First-principles data

r2SCAN predicts that a bismuth dopant on a silicon site (Bi_Si) (site 3 of 6) in monoclinic Sn3GeSi6 (Cm) (substituted fraction x = 1/18) has a substitution energy of 0.55 eV.
r2SCAN gives a cobalt dopant on a platinum site (Co_Pt) in hexagonal Au3Pt (P-6m2) (substituted fraction x = 1/9) (remark: doubtful: the run may have ended in a false, metastable or unconverged electronic or spin state) a mean distance from the doped site to its 12 nearest neighbours of 2.831 Å.
PBEsol gives Se substituting for Sb in BaMg2Sb2 (C2/c) (1 in 16) a substitution energy of -0.56 eV.
PBEsol gives orthorhombic Si2CGe (1 1 0) (Fmm2) (13.0 Å thick) an ionization energy of 4.72 eV.
r2SCAN gives hexagonal NiPt5 (10-10) (P-62m) (16.3 Å thick) a net moment of 0.46 μB/atom.
LDA gives a neutral Sr vacancy (site 2 of 2) in Sr8AsP5 (I-4) (28-atom cell) a density of states within about 0.4 eV of the Fermi level of 0.919 states/eV per atom.
r2SCAN+rVV10 predicts that orthorhombic Pd3V2 (1 1 0) (Cmcm) (8.9 Å thick) has a density of states within about 0.2 eV of the Fermi level of 1.094 states/eV per atom.
PBEsol gives tetragonal Zn2Ca3Sr (1 1 0) (P4mm) (10.5 Å thick) a surface energy of 0.59 J/m2.